First-principles data

Within r²SCAN+rVV10, an AlKTe2(100) slab [I4/mcm] (Te-terminated, with KAl beneath) is found to have a tensile surface stress averaged over directions of 0.3 N/m.

A (010)-oriented surface of palladium dioxide (PdO2) [Pnnm] (terminated by half a layer of O, with Pd, 2 O and Pd beneath) was studied in DFT-r2SCAN, where its tensile surface stress averaged over directions equals 1.2 N/m.

Within DFT-r2SCAN, the (101) surface of In5S7 [C2/m] (ending in S over S and S) is found to have a tensile surface stress averaged over directions of 0.0 N/m.

a rhombohedral antimony selenide(01-111) slab [R-3m] (terminated by Se (out of SbSe), with Sb (out of SbSe) and Se beneath) was studied in r²SCAN+rVV10, where its tensile surface stress averaged over directions equals 0.2 N/m.